Simulation summary

a-Al2O3-coated a-InGaZnO4, Al atom (bonded to 4 O at 1.74 to 1.81 Å; 3.0 Å from the defect's centre; 1.3 Å into the amorphous Al2O3 from the interface) at an O vacancy (charge +2; 2.0 Å into the amorphous Al2O3 from the interface) in a stack; PBEsol ΔSCF on HSE06 geometries (remark: atoms' shifts narrowly missed their lab check; one small model of the interface; includes a wider rearrangement of the stack; the frozen core made Al's shifts 12% off in test molecules); final-state contribution to the Al 2p core-level shift relative to the same atom without the defect: -0.01 eV